| Crystal | Case | Functional | Remark | Harmonic O–H bond-stretching wavenumber [1/cm] | O–H bond length [Å] | q_Bader(H) [e] |
|---|---|---|---|---|---|---|
| amorphous indium titanium oxide (In:Ti = 5:1 in atomic ratio) with interstitial hydrogen | +1 charge, hydroxyl H on an O linked to Ti at 2.00, 2.13 Å and In at 2.42 Å, next O at 1.46 Å from H | DFT-r2SCAN | a learned potential made the glass; this method's wavenumbers just missed their lab check | 2468 | 1.026 | 0.61 |
| interstitial H in amorphous In-Ga-Sn-O with an In:Ga:Sn atomic ratio of 1:1:1 | q = +1, hydroxyl, r(O–Sn) = 2.11 Å, r(O–In) = 2.21 Å, r(H···O) = 1.9 Å for the next-nearest O | DFT-r2SCAN | a learned potential made the glass; this method's wavenumbers just missed their lab check | 3438 | 0.981 | 0.62 |